Q: What does r2SCAN give for interstitial O close to the interfaces between SiO2 and both polar basal faces of 4H-SiC (model 3) (5.6 Å into the 4H-SiC from interface 1, the Si face, (0001), of 4H-SiC against SiO2, bonded to 1 C + 2 Si at charge +2, bonded to 4 Si at charge -2) (remark: one site in one model; shallow levels aren't counted; its depth differs with its charge)?
A: The stable charge with the Fermi level at the VBM of 4H-SiC is 1 e and the stable charge with the Fermi level at the CBM of 4H-SiC is -2 e.